Formula & Space group & System & Method & Remark & Result \\
\hline
Rh(PF$_{3}$)$_{3}$ → Rh(PF$_{3}$)$_{2}$ + PF$_{3}$ (gas phase) & - & - & B2GP-PLYP-D3(BJ)//ωB97X-D3(BJ) & not checked against measurements & bond dissociation energy at 0 K 1.45 eV \\
2-atom Bi cluster on the bare α-Al$_{2}$O$_{3}$(0001) surface & - & most stable cluster geometry obtained, surface reaction not included & PBEsol & the same calculation in r2SCAN+rVV10 missed its lab check; the flat form isn't level & binding energy per atom against isolated adatoms (positive if bound) 1.10 eV; energy to detach one atom as an isolated adatom 2.20 eV; binding energy per atom against free atoms (positive if bound) 2.10 eV \\
elementary step CH$_{3}$CCH$_{3}$* + * → CH$_{3}$CCH$_{2}$* + H* on C54-TiSi$_{2}$(111) with Si termination & - & - & harmonic transition-state theory on optB88-vdW//rev-vdW-DF2 & the same calculation in rev-vdW-DF2 missed its lab check on barriers & log10 of the forward rate constant in s⁻¹ (200 °C) 8.7; log10 of the forward rate constant in s⁻¹ (300 °C) 9.4; log10 of the forward rate constant in s⁻¹ (400 °C) 9.8; log10 of the backward rate constant in s⁻¹ (300 °C, per site at unit coverages) 7.0 \\
pyrrole adsorbed on bare Cu2O(111) & - & associative (non-dissociative) adsorption at 0.81 nm⁻² & rev-vdW-DF2//r2SCAN+rVV10 & the surface is metastable, as it has a lower form & adsorption energy (negative if bound) -1.51 eV \\
β-Si3N4 & P63/m & B on Si's site next to O on N's site, charge -1, spin 1/2, on the N site with 3 Si at a mean 1.74 Å, about C1 symmetry, nucleus: O with 2 Si at 1.63 to 1.64 Å, part of the defect, 2.71 Å from the atom with the most spin & DD-PBE0 on HSE06 geometries & this charge is never the stable one & isotropic ¹⁷O hyperfine coupling a -7.48 MHz; axial ¹⁷O hyperfine coupling b (A∥ = a + 2b) -0.53 MHz; quadrupole coupling eQVzz/h of ¹⁷O -5.33 MHz; net spin on the atom (in its Voronoi cell) 0.007 electrons \\
the aqueous cleavage of the Si-N bond of Si(NH2)-NH at a corner of the cage Si4(NH)6, whose other corners bear H (a cluster model of silicon nitride) by water (helped by H3PO4) & - & 3 further explicit waters, etchant at 1 mol/L, associative path & LC-ωPBE-D3(BJ)/SMD//B3LYP-D4 & this method missed its lab check; the change with temperature is unreliable; ωB97M-V's Si-N barriers are far below those from measured etch rates & log10 of the Eyring rate per bond in s⁻¹ (80 °C, 1 mol/L of etchant) 10.5; log10 of the Eyring rate per bond in s⁻¹ (160 °C, 1 mol/L of etchant) 9.6 \\
aqueous conversion of [MoF6(H2O)] (capped trigonal prismatic, singlet) to [MoF6(H2O)2] (dodecahedral, singlet) & - & atom balance closed with H2O(liq) & LC-ωPBE-D3(BJ)/SMD//B3LYP-D4 with no outer waters & not checked against measurements & standard Gibbs energy change at 25 °C 29.3 kJ/mol \\
In-Ga-Zn oxide (amorphous, 4:1:1 metal atomic ratio) & - & In atom (neighbours O at 2.14, 2.18, 2.19, 2.22, 2.24 and 2.38 Å; nearest metal Zn at 3.00 Å; 4.98 Å from the defect) at an O vacancy (charge +1; the missing O was bonded to 2 In and 1 Ga; nearest metals In at 1.5 Å, Ga at 2.6 Å, In at 2.7 Å, Zn at 3.2 Å and In at 4.7 Å) & HSE06 on r2SCAN geometries & not checked against measurements; a learned potential made the glass; this method's Ga and In couplings were 30 to 70% too small in two measured radicals; the isotropic part lacks core polarization; this form is never the stable one in HSE06 & isotropic ¹¹⁵In hyperfine coupling 64.4 MHz; principal ¹¹⁵In hyperfine value (smallest in size) 61.7 MHz; principal ¹¹⁵In hyperfine value (middle in size) 61.9 MHz; principal ¹¹⁵In hyperfine value (largest in size) 69.7 MHz \\
the Σ3 (111)[1-10] symmetric tilt grain boundary in fcc Cu & - & pulled along its normal at 0 K with the lateral lattice held, 12-site bicrystal 2.5 Å across at its narrowest with boundaries 12 Å apart, 450 eV cutoff & r²SCAN & not checked against measurements; usually a few % past an instability & ideal tensile strength (the highest normal stress) 24.7 GPa \\
(101) face of alpha-cristobalite SiO$_{2}$ carrying 4.9 hydroxyls per square nanometre as single silanols & - & C atom (in a molecule with no bond to the surface; bonded to H, 2 C and Hf; one of 5 alike) of intact adsorbed HfCp(NMe2)3, adsorbate coverage of 0.61 per nm² & r2SCAN on r2SCAN+rVV10 geometries & - & Bader charge of C (ground state) -0.14 e; Bader charge of C (with the core hole, counting its charge) -1.30 e; adsorbate's gain of Bader electrons with the core hole (which overstates the charge transfer) 0.06; range of the initial-state C 1s shifts over the like atoms (highest less lowest) 0.17 eV \\
oxygen vacancy with 2 incorporated hydrogen atoms near the interface of amorphous HfO$_{2}$ on amorphous In$_{3}$GaZn$_{2}$O$_{8}$ & - & 2.9 angstroms inside the In$_{3}$GaZn$_{2}$O$_{8}$ (amorphous) from interface 1 & HISS & one site in one model; includes a wider rearrangement of the stack; a lower structure may be missing; the passivant doesn't stay bonded at the defect; not checked against measurements & passivation reaction energy (negative if exothermic) exchanging atoms with H2 molecules (Fermi level at mid-gap of amorphous In3GaZn2O8) -2.42 eV \\
an isolated pair of neutral Ne and V atoms & - & lowest electronic state found, positive if the V end is positive & scalar-relativistic r2SCAN & - & dipole moment (0.4 Å apart) 1.88 D; dipole moment (0.45 Å apart) 1.07 D; dipole moment (0.5 Å apart) 0.99 D; dipole moment (0.6 Å apart) 1.21 D; dipole moment (0.7 Å apart) 0.67 D; dipole moment (0.8 Å apart) -0.77 D \\